Computed values

Calculations on the gas-phase reaction NbCl5(NH3) → NbCl5 + NH3 with r2SCAN-D4//PBE0-D3(BJ) (remark: not checked against measurements) yield a BDE at 298 K of 102.9 kJ mol⁻¹. With ωB97M-V//PBE0-D3(BJ), we obtain for the gas-phase reaction SiH3(NSi2H6) → SiH2(NSi2H6) + H (NSi2H6: disilylamido) a BDE at 298 K of 385.0 kJ mol⁻¹, a reaction Gibbs free energy at 298 K and 1 bar of 346 kJ mol⁻¹, a reaction Gibbs free energy at 500 K and 1 bar of 318 kJ mol⁻¹ and a reaction Gibbs free energy at 700 K and 1 bar of 289 kJ mol⁻¹.